We ran r2SCAN+rVV10 on HfSn2O6 (Pnnm) and found that its ΔHf is -2.6 eV per atom.